Calculated properties

wurtzite GaN (space group P63mc), Al on Ga's site next to a vacancy of Ga, charge -1, spin 1, about C1 symmetry, nucleus: Ga with 4 N at 1.92 to 1.96 Å, 1.92 Å from the atom with the most spin, the 2nd highest in isotropic coupling's size of 3 such; HSE; ⁶⁹Ga quadrupole coupling constant 11.4 MHz; asymmetry of the EFG tensor 0.77; integrated spin magnetization in the atom's Voronoi volume -0.004 electrons; s contribution to the site's PAW-sphere spin magnetisation -0.006 electrons; site-projected net spin of p character (PAW sphere) -0.011 electrons; atomic d spin population ρ_d (PAW sphere) 0.009 electrons
β-Ga2O3 (space group C2/m), F on O's site next to a vacancy of Ga, charge +1, spin 3/2, on the Ga site with 4 O at a mean 1.84 Å and the O site with 3 Ga at a mean 1.91 Å, about Cs symmetry, nucleus: Ga with 6 O at 1.93 to 2.07 Å, 1.99 Å from the atom with the most spin, mean of 2 alike; r2SCAN on HSE06 geometries (remark: the ground state is unsure); ⁶⁹Ga quadrupole coupling constant 9.88 MHz; integrated spin magnetization in the atom's Voronoi volume -0.007 electrons